## amorphous InGaZnO4 (a-InGaZnO4), O vacancy (charge +1; the missing O was bonded to 1 In, 1 Ga and 2 Zn; nearest metals Ga at 1.9 Å, Zn at 2.0 Å, In at 2.5 Å, Zn at 2.6 Å and Zn at 3.3 Å)
LAK on r²SCAN geometries results
remark: not checked against measurements; a learned potential made the glass; it may ionize in a larger cell; this form is never the stable one in HSE06
standard deviation of the complete electron paramagnetic resonance line shape from hyperfine coupling to indium, gallium and hydrogen nuclei: 55.5 mT
standard deviation σ of the entire In, Ga and H hyperfine pattern in ESR after removing the nucleus with the largest contribution: 29.4 mT
participation ratio (PR) of the spin density as a fraction of a roughly 170-atom cell: 0.065